At the r2SCAN+rVV10 level, the reaction O-H* + HfCpCl3 → O-HfCl3* + CpH (HfCpCl3 = trichloro(cyclopentadienyl)hafnium) on amorphous-like RuO2 layer on Ru(0001) with 3.8 surface OH per nm² (modelling Ru's native oxide) (A = 1.57 nm² per cell) (remark: a structure isn't fully relaxed; one patch of a glass that a learned potential made) shows a zero-point vibrational energy (ZPVE) correction to the transition-state energy vs separated reactants of -0.15 eV.
According to rev-vdW-DF2//r2SCAN+rVV10, the reaction Ru(EtCp)2 → C14H17Ru* + H* (by C-H scission; Ru(EtCp)2 = bis(ethylcyclopentadienyl)ruthenium) on NiAl (110), bare (A = 0.92 nm² per cell) (remark: not checked against measurements) has an energy of the adsorbed products relative to the separated reactants of -0.28 eV.
According to r2SCAN+rVV10, the reaction [C4H12O3Si]* + Ru(tmm)(CO)3 → [C4H12O3Si]Ru(tmm)(CO)2* + CO (Ru(tmm)(CO)3 = tricarbonyl(trimethylenemethane)ruthenium) at a full inhibitor layer of butyltrihydroxysilane (bound by Si(nBu)(OH)3 → SiC4H11O3* + ½ H2; 5.1 per nm²) on bare (0001) face of ruthenium (A = 1.57 nm² per cell) (remark: not checked against measurements; from a constrained structure, not a true saddle) has a transition-state energy relative to the separated reactants of 4.34 eV and an activation barrier relative to the adsorbed state of 4.76 eV.
At the transition-state theory on r2SCAN+rVV10 level, (benzene)(1,3-cyclohexadiene)ruthenium adsorbed on bare (111) face of copper (A = 0.88 nm² per cell) shows a kB T² d ln k_des/dT for molecular desorption at 250 °C of 0.85 eV, a log10(A_des / s⁻¹) for molecular desorption at 250 °C of 17.0, a log10 k_des (k_des in s⁻¹) for desorption of the intact molecule at 150 °C of 6.9, a log10 k_des (k_des in s⁻¹) for desorption of the intact molecule at 250 °C of 8.8, a log10 k_des (k_des in s⁻¹) for desorption of the intact molecule at 350 °C of 10.1 and a log10 k_des (k_des in s⁻¹) for desorption of the intact molecule at 450 °C of 11.0.
At the transition-state theory on r2SCAN+rVV10 level, the reaction CoCp(CO)2 → Co(C5H5)(CO)* + CO* (CoCp(CO)2 = dicarbonyl(cyclopentadienyl)cobalt) at a full inhibitor layer of acetylacetone (enol) (bound by Hacac → C5H7O2* + ½ H2; 2.7 per nm²) on bare (0001) face of cobalt (1.47 nm² supercell, gas pressure 10 Pa) (remark: not checked against measurements; from a constrained structure, not a true saddle; the inhibitors move aside, over an unknown barrier; the top may be a constrained point on the way into the layer; with estimated vibrations) shows an Arrhenius parameter Ea for the rate constant from the adsorbed state at 250 °C of 1.43 eV, a log10 of the attempt frequency for reaction from the adsorbed state in s⁻¹ at 250 °C of 11.6, a common logarithm of the forward reaction rate coefficient (per second, from the adsorbed state) at 250 °C of -2.2, a log10(k_−1/s⁻¹) for the reverse step at 250 °C of -5.4 and a log10 of the reaction probability at 250 °C of -15.0.
At the RPBE//r2SCAN+rVV10 level, a full inhibitor layer of hexanethiol (bound by HexSH → C6H13S* + ½ H2) on bare Mo(110) (1.54 nm² cell, 5.9 molecules per nm²) (remark: r2SCAN+rVV10 missed its lab check on layers' densities and losses) shows a layer-averaged reaction energy per molecule of -1.02 eV.
According to r2SCAN+rVV10, the reaction HfCl4 → HfCl3* + Cl* at a full inhibitor layer of 1,2-ethanedithiol (bound by ethanedithiol → C2H5S2* + ½ H2; 3.4 per nm²), less one molecule per cell, on bare (110) face of tungsten (A = 1.48 nm² per cell) (remark: an unconfirmed saddle) has a length of the reacting Hf–Cl bond in the transition-state structure of 3.23 Å, a length of the reacting Hf–W bond in the transition-state structure of 3.29 Å and a length of the reacting Cl–W bond in the transition-state structure of 2.70 Å.
At the optB88-vdW//r2SCAN+rVV10 level, the reaction ZnEt2 → ZnEt* + Et* (ZnEt2 = diethylzinc) on amorphous Al2O3 with 7.2 OH per nm² (1.11 nm² cell) (remark: not checked against measurements; one patch of a glass that a learned potential made; other bonds change too; the slab has a lower form) shows an energy of the adsorbed products relative to the separated reactants of -0.15 eV.
At the transition-state theory on r2SCAN+rVV10 level, the reaction C4H9S* → C4H8 + S* + H* at a full inhibitor layer of butanethiol (bound by BuSH → C4H9S* + H*; 0.8 per nm²) on bare amorphous HfO2 (1.19 nm² cell) (remark: this method missed its lab check on layers' densities and losses; one patch of a glass that a learned potential made) shows a log10 of the desorption rate constant of the gaseous product in s⁻¹ at 250 °C of 11.7.
According to transition-state theory on r2SCAN+rVV10, the reaction Ru(cymene)(chd·H)* + H2 → Ru(chd·H)(H2)* + cymene on β-Si3N4(0001) with 6.0 OH and 6.0 NH per nm², carrying the product of O-H* + Ru(cymene)(chd) → O-Ru(cymene)(chd·H)* (1.50 nm² supercell, gas pressure 10 Pa) (remark: not checked against measurements; a lower path may exist; from a constrained structure, not a true saddle; the slab has a lower form; with estimated vibrations) has a log10(net TOF / s⁻¹) at 150 °C, without competing reactions of -12.6, a log10(net TOF / s⁻¹) at 250 °C, without competing reactions of -9.3, a log10(net TOF / s⁻¹) at 350 °C, without competing reactions of -7.0 and a log10(net TOF / s⁻¹) at 450 °C, without competing reactions of -5.3.
According to RPBE//r2SCAN+rVV10, the reaction SiMe3(NMe2) → C5H14NSi* + H* (by C-H scission, on the surface's metal atoms; SiMe3(NMe2) = (dimethylamino)trimethylsilane) on bare cubic TaN(100), distorted (A = 1.54 nm² per cell) (remark: r2SCAN+rVV10 missed its lab check on barriers; a structure isn't fully relaxed; its electronic state is in doubt; the ideal slab's distortion is peculiar to this cell) has an activation barrier relative to the adsorbed state of 0.83 eV and a transition-state energy relative to the separated reactants of 1.58 eV.
According to transition-state theory on r2SCAN+rVV10, the reaction ZnEt2 → ZnEt* + Et* (ZnEt2 = diethylzinc) at a full inhibitor layer of aniline (bound by aniline → C6H6N* + ½ H2; 4.5 per nm²), less one molecule per cell, on TiN (100), bare (1.78 nm² supercell, gas pressure 10 Pa) (remark: not checked against measurements; its electronic state is in doubt; the product can fall back, so it assumes a further step that takes 1 s; with estimated vibrations) has a log10(net TOF / s⁻¹) at 150 °C, without competing reactions of -2.8, a log10(net TOF / s⁻¹) at 250 °C, without competing reactions of -4.9 and a log10(net TOF / s⁻¹) at 350 °C, without competing reactions of -6.2.
According to transition-state theory on optB88-vdW//r2SCAN+rVV10, the reaction Ru(C6H6)(chd) → C12H13Ru* + H* (by C-H scission; Ru(C6H6)(chd) = (benzene)(1,3-cyclohexadiene)ruthenium) on bare (001) face of TiSi2 in the C54 structure (Strukturbericht notation) (1.57 nm² supercell, gas pressure 10 Pa) (remark: r2SCAN+rVV10 missed its lab check on sticking probabilities; a higher saddle may lie on the way; assumes that the H is carried off; the adsorbed molecule has a nearly broken bond; the slab has a lower form) has a log10(net TOF / s⁻¹) at 150 °C, without competing reactions of 4.2, a log10(net TOF / s⁻¹) at 250 °C, without competing reactions of 4.2, a log10(net TOF / s⁻¹) at 350 °C, without competing reactions of 4.1 and a log10(net TOF / s⁻¹) at 450 °C, without competing reactions of 4.1.
According to transition-state theory on HSE06-D3(BJ)//r2SCAN+rVV10, the reaction O-H* + Y(MeCp)3 → O-Y(MeCp)2* + MeCpH (Y(MeCp)3 = tris(methylcyclopentadienyl)yttrium) at a full inhibitor layer of (dimethylamino)trimethylsilane (bound by SiMe3(NMe2) + H* → SiC3H9* + C2H7N; 2.8 per nm²) on a-SiO2 slab with 4.1 surface OH per nm² (1.45 nm² supercell, gas pressure 10 Pa) (remark: not checked against measurements; a product has no bond to the surface, and might desorb; a spectator ligand has slipped on or left its metal; one patch of a glass that a learned potential made; other bonds change too; the slab has a lower form; with estimated vibrations) has a log10(k_−1/s⁻¹) for the reverse step at 250 °C of 5.7.
According to transition-state theory on r2SCAN+rVV10, the reaction Si3H8 → SiH2(SiH3)* + SiH3* on bare Si0.5Ge0.5(100), with buckled dimers (p(2×2)) (1.22 nm² cell, gas at 10 Pa) (remark: this method missed its lab check on sticking probabilities; a higher saddle may lie on the way; a lower path may exist; an unconfirmed saddle; one random arrangement of the alloy; with estimated vibrations) has a log10 of the attempt frequency for reaction from the adsorbed state in s⁻¹ at 250 °C of 11.6 and a common logarithm of the forward reaction rate coefficient (per second, from the adsorbed state) at 250 °C of 10.0.
According to r2SCAN+rVV10, TiCl4 adsorbed on a full inhibitor layer of acetylacetone (enol) (bound by Hacac + OH* → C5H7O2* + H2O; 2.0 per nm²) on a-TiO2 slab with 4.1 surface OH per nm² (A = 1.46 nm² per cell) (remark: one patch of a glass that a learned potential made) has a shortest distance from the molecule's Cl to the surface's H of 2.03 Å, a nearest-neighbor distance from the molecule's Ti to inhibitor O of 2.28 Å, a shortest distance from the molecule's Ti to the surface's O of 2.04 Å, a Δz of the precursor's Ti from the undisturbed layer's top heavy atom, positive above it of -2.0 Å and a net molecular charge in the adsorbed state (Bader partitioning) of -0.16 e.
According to transition-state theory on optB88-vdW//r2SCAN+rVV10, the reaction PH2(tBu) → PH(tBu)* + H* (PH2(tBu) = (tert-butyl)phosphine) on Ge(100)-(2×1):H with one H per dimer atom (1.28 nm² supercell, gas pressure 10 Pa) (remark: r2SCAN+rVV10 missed its lab check on sticking probabilities) has an Arrhenius parameter Ea for the rate constant from the adsorbed state at 250 °C of 0.92 eV, a common logarithm of the forward reaction rate coefficient (per second, from the adsorbed state) at 250 °C of 3.1, a log10(k_−1/s⁻¹) for the reverse step at 250 °C of 3.9 and a log10 of the site-normalised forward rate (s⁻¹) at 250 °C, reverse step neglected of -5.6.
According to transition-state theory on r2SCAN+rVV10, the reaction Zr(NMe2)4 → Zr(NMe2)3* + NMe2* (Zr(NMe2)4 = tetrakis(dimethylamido)zirconium) at a full inhibitor layer of acetylacetone (enol) (bound by Hacac + OH* → C5H7O2* + H2O; 3.0 per nm²) on hydroxylated m-ZrO2(-111) surface (4.5 bridging OH/nm²) (1.33 nm² supercell, gas pressure 10 Pa) (remark: not checked against measurements; from a constrained structure, not a true saddle; the final products' energy is unknown; with estimated vibrations) has a log10(net TOF / s⁻¹) at 150 °C, without competing reactions of -44.7, a log10(net TOF / s⁻¹) at 250 °C, without competing reactions of -37.8 and a log10(net TOF / s⁻¹) at 350 °C, without competing reactions of -33.0.
At the transition-state theory on HSE06-D3(BJ)//r2SCAN+rVV10 level, the reaction Ru(PhEt)* + H2 → RuH(PhEt)* + H* (with that H on an atom that held the fragment) on amorphous WO3 with 4.1 OH per nm² (a model of tungsten's native oxide), carrying the product of Ru(PhEt)(Et-chd) → Ru(PhEt)* + Et-chd (1.46 nm² supercell, gas pressure 10 Pa) (remark: not checked against measurements; a lower path may exist; its electronic state is in doubt; one patch of a glass that a learned potential made; the precursor's own reaction is doubtful; the product can fall back, so it assumes a further step that takes 1 s) shows a log10(net TOF / s⁻¹) at 150 °C, without competing reactions of -8.5, a log10(net TOF / s⁻¹) at 250 °C, without competing reactions of -8.9, a log10(net TOF / s⁻¹) at 350 °C, without competing reactions of -9.3 and a log10(net TOF / s⁻¹) at 450 °C, without competing reactions of -9.5.
At the transition-state theory on optB88-vdW//r2SCAN+rVV10 level, the reaction MoO2Cl2 → MoO2Cl* + Cl* at a full inhibitor layer of aniline (bound by aniline → C6H6N* + ½ H2; 3.0 per nm²), less one molecule per cell, on bare (111) face of rhodium (0.99 nm² supercell, gas pressure 10 Pa) (remark: not checked against measurements; its electronic state is in doubt; r2SCAN+rVV10's magnetism here may be an artefact; the product can fall back, so it assumes a further step that takes 1 s; with estimated vibrations) shows a log10(net TOF / s⁻¹) at 250 °C, without competing reactions of -7.1, a log10(net TOF / s⁻¹) at 400 °C, without competing reactions of -5.5 and a log10(net TOF / s⁻¹) at 550 °C, without competing reactions of -4.6.
According to transition-state theory on HSE06-D3(BJ)//r2SCAN+rVV10, the reaction Ru(EtCp)* + H2 → RuH* + EtCpH on amorphous MoO3 with 4.1 OH per nm² (a model of molybdenum's native oxide), carrying the product of O-H* + Ru(EtCp)(dmpd) → O-Ru(EtCp)* + Hdmpd (1.46 nm² supercell, gas pressure 10 Pa) (remark: not checked against measurements; from a constrained structure, not a true saddle; one patch of a glass that a learned potential made; the precursor's own reaction is doubtful; with estimated vibrations) has a log10(net TOF / s⁻¹) at 150 °C, without competing reactions of -24.2, a log10(net TOF / s⁻¹) at 250 °C, without competing reactions of -18.1, a log10(net TOF / s⁻¹) at 350 °C, without competing reactions of -14.0 and a log10(net TOF / s⁻¹) at 450 °C, without competing reactions of -11.0.
According to transition-state theory on r2SCAN+rVV10, MoCl5 adsorbed on a full inhibitor layer of butanethiol (bound by BuSH + OH* → C4H9S* + H2O; 3.1 per nm²), less one molecule per cell, on a-Ta2O5 slab with 4.7 surface OH per nm² (A = 1.27 nm² per cell) (remark: not checked against measurements; one patch of a glass that a learned potential made; the slab has a lower form; with estimated vibrations) has a kB T² d ln k_des/dT for molecular desorption at 400 °C of 1.37 eV, a log10(A_des / s⁻¹) for molecular desorption at 400 °C of 17.4, a log10 k_des (k_des in s⁻¹) for desorption of the intact molecule at 250 °C of 4.1, a log10 k_des (k_des in s⁻¹) for desorption of the intact molecule at 400 °C of 7.1 and a log10 k_des (k_des in s⁻¹) for desorption of the intact molecule at 550 °C of 9.0.